PBE0 run on ceria (CeO2) (space group Fm-3m) finished: calculated largest energy gap near the Fermi level = 4.358 eV, calculated HOMO-LUMO gap = 4.358 eV; vs measured: band gap 3.2 eV (approximate value)
DFT (LDA) run on ReSTe (space group F-43m) (remark: doubtful: the gap is so narrow that the bands may be crossed or inverted) finished: calculated VBM–CBM gap = 0.07 eV
DFT (LDA) run on VMn2SbTe5 (space group P3m1, No. 156) finished: total magnetic moment per atom = 1.29 μB per atom
HSE06@PBE run on wurtzite aluminium nitride (space group P63mc, No. 186), neutral N-on-Al antisite defect, simulation box of 36 atoms (remark: doubtful) finished: calculated largest energy gap near the Fermi level = 2.069 eV; vs measured: undoped AlN (wurtzite, P63mc): band gap 6.28 eV (300 K)